formula & symmetry & functional & result & observed \\
\hline
tetragonal Rh8PtAu & P4/mmm & DFT-r2SCAN & ρ 14.15 g/cm³; energy relative to competing phases 50 meV per atom; cohesive energy of the solid 5.20 eV/atom; density of states at the Fermi level 1.37 per eV per atom & - \\
Li2OsO5 & I4mm & r²SCAN+rVV10 & ρ 4.61 g/cm³; cohesive energy of the solid 4.73 eV/atom & - \\
orthorhombic InAlO3 & Pnma & DFT-r2SCAN & ρ 6.44 g/cm³; energy relative to competing phases 46 meV per atom; cohesive energy of the solid 5.44 eV/atom & - \\
cubic La3Lu & Pm-3m & DFT-PBE & ρ 7.02 g/cm³; energy relative to competing phases 14 meV per atom; cohesive energy of the solid 4.21 eV/atom; density of states at the Fermi level 1.26 per eV per atom & - \\
cubic lanthanum dititanate & Fd-3m & DFT (LDA) & ρ 5.94 g/cm³ & La2Ti2O7 (monoclinic layered perovskite, P21): density 5.78 g/cm³ (theoretical density from unit cell) \\
cubic CrGa4 & Im-3m & DFT-r2SCAN & ρ 6.26 g/cm³; energy relative to competing phases -54 meV per atom; cohesive energy of the solid 3.07 eV/atom; density of states at the Fermi level 0.08 per eV per atom & - \\
tetragonal Eu2NF2 & P4/nmm & DFT-r2SCAN & ρ 7.92 g/cm³; energy relative to competing phases 60 meV per atom; cohesive energy of the solid 5.03 eV/atom; density of states at the Fermi level 1.23 per eV per atom & - \\
monoclinic Sr5Ni3Ga2O14 & C2 & DFT-r2SCAN & ρ 5.57 g/cm³; energy relative to competing phases 46 meV per atom; cohesive energy of the solid 5.00 eV/atom & - \\
hexagonal LaCuPb & P63mc & DFT-r2SCAN & ρ 8.93 g/cm³; energy relative to competing phases 24 meV per atom; cohesive energy of the solid 4.08 eV/atom; density of states at the Fermi level 0.10 per eV per atom & - \\
YHSe & P-6m2 & r²SCAN+rVV10 & ρ 5.67 g/cm³; energy relative to competing phases -148 meV per atom; cohesive energy of the solid 4.82 eV/atom & - \\
fluorite-type nickel disilicide & - & DFT-PBE & ρ 4.72 g/cm³; energy relative to competing phases -19 meV per atom; cohesive energy of the solid 4.98 eV/atom; density of states at the Fermi level 0.30 per eV per atom & density 4.83 g/cm³ (cubic, 298 K) \\
monoclinic K2HgSiO4 & C2 & DFT (LDA) & ρ 5.20 g/cm³ & - \\
monoclinic Zn3S2F2 & Cm & DFT-r2SCAN & ρ 3.29 g/cm³; energy relative to competing phases 124 meV per atom; cohesive energy of the solid 3.27 eV/atom & - \\
orthorhombic KCaH3 & Pnma & DFT-r2SCAN & ρ 1.56 g/cm³; energy relative to competing phases 34 meV per atom; cohesive energy of the solid 2.47 eV/atom & - \\
monoclinic Cs2Ag3TeBr3 & P21 & r²SCAN+rVV10 & ρ 5.59 g/cm³; energy relative to competing phases 26 meV per atom; cohesive energy of the solid 3.02 eV/atom & - \\
rhombohedral Ba2Mg(BO3)2 & R-3m & DFT-r2SCAN & ρ 5.05 g/cm³; energy relative to competing phases -32 meV per atom; cohesive energy of the solid 6.22 eV/atom & - \\
tetragonal BaCu2S2 & P42/m & DFT-r2SCAN & ρ 4.38 g/cm³; cohesive energy of the solid 4.23 eV/atom & - \\
tetragonal Li3BaInO4 & P42/m & DFT-r2SCAN & ρ 4.85 g/cm³; energy relative to competing phases 38 meV per atom; cohesive energy of the solid 4.40 eV/atom & - \\
orthorhombic NaBa2VO5 & Pnma & DFT-r2SCAN & ρ 4.59 g/cm³; energy relative to competing phases 44 meV per atom; cohesive energy of the solid 5.45 eV/atom & - \\
tetragonal Li3(SO4)F & P4/nmm & DFT-r2SCAN & ρ 2.61 g/cm³; energy relative to competing phases 27 meV per atom; cohesive energy of the solid 4.48 eV/atom & - \\
cubic YNiSb & F-43m & DFT-r2SCAN & ρ 7.05 g/cm³; energy relative to competing phases -57 meV per atom; cohesive energy of the solid 4.76 eV/atom & - \\
B20 PtGa & - & DFT-r2SCAN & ρ 14.76 g/cm³; energy relative to competing phases 35 meV per atom; cohesive energy of the solid 4.92 eV/atom; density of states at the Fermi level 0.22 per eV per atom & - \\
trigonal EuCd2P2 & P-3m1 & DFT-r2SCAN & ρ 6.29 g/cm³; energy relative to competing phases -82 meV per atom; cohesive energy of the solid 2.98 eV/atom; density of states at the Fermi level 0.02 per eV per atom & - \\
tetragonal Tb2Ni2Ir2As3 & I-4m2 & DFT-r2SCAN & ρ 11.16 g/cm³; energy relative to competing phases 28 meV per atom; density of states at the Fermi level 0.39 per eV per atom & - \\